Computed values

* CuLa$_2$Ba in P4mm, no. 99: optPBE-vdW volume 34.7 Å³ per atom